BaCe(CO3)2F (space group R-3m) by r2SCAN+U shifted to the HSE06 gap → real part of the refractive index at 589 nm with the electric field perpendicular to c 1.73, n (E ∥ c, λ = 589 nm) 1.60; vs expt.: refractive index 1.765 (huanghoite, at 589 nm, in the basal plane), refractive index 1.603 (huanghoite, at 589 nm, along c)
monoclinic Zn₂GeBr₆ (space group C2/c) by r2SCAN+rVV10 shifted to the HSE06 gap → principal refractive index at 589 nm (axis inclined 31° to c) 2.11, n (E ∥ b, λ = 589 nm) 2.14, 589 nm refractive index along an indicatrix axis inclined at 55° to a 2.17
CuMgCoO4 (space group Imma) by r2SCAN+U shifted to the HSE06 gap → refractive index n along [100] at λ = 589 nm 2.52, n (E ∥ b, λ = 589 nm) 2.59, n (E ∥ c, λ = 589 nm) 2.67
rhombohedral Cs₂CaP₂O₆ (space group R-3m) by r2SCAN shifted to the HSE06 gap → real part of the refractive index at 589 nm with the electric field perpendicular to c 1.74, n (E ∥ c, λ = 589 nm) 1.73
monoclinic CH₇CuN₉ (space group C2/c) by r2SCAN+rVV10 shifted to the HSE06 gap → principal refractive index at 589 nm (axis inclined 13° to c) 1.58, n (E ∥ b, λ = 589 nm) 1.73, 589 nm refractive index along an indicatrix axis inclined at 38° to a 2.05
RbHo2Cu3S5 (space group Cmcm) by r2SCAN shifted to the HSE06 gap → refractive index n along [100] at λ = 589 nm 2.74, n (E ∥ b, λ = 589 nm) 2.75, n (E ∥ c, λ = 589 nm) 2.87
Mg2AuAlSe4 (space group I-42m) by r2SCAN+rVV10 shifted to the HSE06 gap → real part of the refractive index at 589 nm with the electric field perpendicular to c 2.61, n (E ∥ c, λ = 589 nm) 2.49
tetragonal Ba₅Bi₂OSe (space group P4/mmm) by r2SCAN+rVV10 shifted to the HSE06 gap → real part of the refractive index at 589 nm with the electric field perpendicular to c 3.20, n (E ∥ c, λ = 589 nm) 3.57
Sr2AlTiS5 (space group Cmc21) by r2SCAN shifted to the HSE06 gap → refractive index n along [100] at λ = 589 nm 2.40, n (E ∥ b, λ = 589 nm) 2.29, n (E ∥ c, λ = 589 nm) 2.23
trigonal MoSeS (space group P-3m1) by r2SCAN+rVV10 shifted to the HSE06 gap → real part of the refractive index at 589 nm with the electric field perpendicular to c 5.12, n (E ∥ c, λ = 589 nm) 3.31
monoclinic Rb₃K₂AtO₆ (space group C2/m) by r2SCAN shifted to the HSE06 gap → refractive index n along [100] at λ = 589 nm 1.81, n (E ∥ b, λ = 589 nm) 1.82, index of refraction at 589 nm for light polarized perpendicular to the ab-plane 1.83
K4Br2ClF (space group Imma) by r2SCAN+rVV10 shifted to the HSE06 gap → refractive index n along [100] at λ = 589 nm 1.58, n (E ∥ b, λ = 589 nm) 1.59, n (E ∥ c, λ = 589 nm) 1.59